Calculated properties

Task: estimate the GGA-PBEsol result for cubic ordered CdSe0.25S0.75 (space group P-43m, no. 215).
Answer: unit-cell edge length a 5.896 Å, crystallographic density Dx 5.061 g/cm^3 and nearest-neighbor distance averaged over all atoms 2.543 Å

Task: estimate the rev-vdW-DF2 result for trigonal Sn4Si4C5Ge3 (space group P3m1, no. 156).
Answer: heat of formation 0.35 eV atom⁻¹